Q: What does r2SCAN give for Nb2As3P (space group C2/m)?
A: The calculated band gap E_g is 0.00 eV.

Task: estimate the PBEsol result for InGaAl₂O₆ (space group #8).
Answer: atomic volume 10.4 Å³ per atom

Task: estimate the PBE result for InAlZnO₄ (space group #160).
Answer: lattice parameter a 3.294 Å and cell parameter along the c axis 25.96 Å

Q: What does PBEsol give for In₃Ga₂AlN₆ (space group #8)?
A: The calculated largest gap near E_F is 0.681 eV and the calculated energy of the lowest unoccupied state relative to the highest occupied state is 0.681 eV.